Computed values

We ran MS-PBEl on neutral Co on the Hf site (Co_Hf) in YHfCo4 [F-43m] (24 atoms per supercell, pure elements as reference) (remark: doubtful: it includes the strain energy of another functional's geometry) and found that its energy of formation is 1.01 eV.
When SrCaIr3Rh [R3m] is calculated with PBEsol, the mean density of states in a window of roughly ±0.4 eV centred on E_F is 0.985 states/eV per atom and the formation energy referenced to the R-3m phases of Sr2Ir3Rh and Ca2Ir3Rh is 10.63 meV atom⁻¹.
We ran HSE06 on a substitutional Au impurity at the Pb site (Au_Pb) (site 4 of 4) in Pb7S5Se2 [C2/m] (1-in-21 replacement) and found that its energy of substitution is 2.18 eV.
When the (11-20) surface of YScPd4Sn2 [R-3m] (6.9 Å film) is calculated with HSE06 (remark: doubtful: it includes the strain energy of another functional's geometry), the E_surf is 1.18 J m⁻².
When a substitutional Ge impurity at the Sn site (Ge_Sn) in L12 Ni3Sn [Pm-3m] (1-in-8 replacement) is calculated with r2SCAN, the mean density of states in a window of roughly ±0.4 eV centred on E_F is 0.777 states/eV per atom.
We ran PBEsol+DMFT on a substitutional vanadium impurity at the Ti site in ordered Hf0.5Ti0.5Mn2 [F-43m] (1-in-4 replacement) and found that its maximum long-time d-shell magnetic moment in the paramagnetic phase is 0.928 μ_B and its maximum equal-time d-shell moment is 2.245 μ_B.
We ran MS0 on the (100) surface of Mg5Se4Te [I-4m2] (8.6 Å film) (remark: doubtful: it includes the strain energy of another functional's geometry) and found that its E_surf is 0.48 J m⁻².
We ran r2SCAN on a neutral As-on-P antisite (next to 3 Al and 1 In) in In4Al4P3As5 [Cm] (32-atom cell, from the pure elements) and found that its energy of formation is 0.09 eV.
When Ni substituting for Si (next to 2 Si and 6 Zr) in ZrSi2 [C2/c] (1 in 20) is calculated with r2SCAN+rVV10, the energy of substitution is 0.34 eV.
We ran r2SCAN on the (001) facet of HfZr5In6 [Immm] (t_film = 6.6 Å) and found that its E_surf is 1.35 J m⁻².
We ran LDA on a neutral As-on-P antisite in In6PAs5 [R3] (48-atom cell) and found that its computed HOMO-LUMO energy gap ΔE_HL is 0.000 eV.
We ran PBEsol+D3(BJ) on In3CuAl3Ge2 [P-62m] and found that its cell volume per atom is 18.3 Å^3/atom.
We ran WC on Sc4ZrNi5 [P4/mmm] (remark: doubtful: it includes the strain energy of another functional's geometry) and found that its formation energy per atom is -0.47 eV atom⁻¹.
When the (110) facet of Ba4Sr3Ca2 [C2/m] (t_film = 12.5 Å) is calculated with r2SCAN+SOC (remark: doubtful), the mean density of states in a window of roughly ±0.2 eV centred on E_F is 1.364 states/eV per atom.
When a substitutional Mn impurity at the Ta site (Mn_Ta) in TaNb2Al [P4/mmm] (1-in-8 replacement) is calculated with r2SCAN, the mean density of states in a window of roughly ±0.4 eV centred on E_F is 0.690 states/eV per atom.
We ran rVV10 on a substitutional Si impurity at the As site (Si_As) (site 3 of 3) in ScAs3S6 [P21/m] (1-in-12 replacement) and found that its computed largest energy gap near the Fermi level is 0.525 eV and its computed HOMO-LUMO energy gap ΔE_HL is 0.109 eV.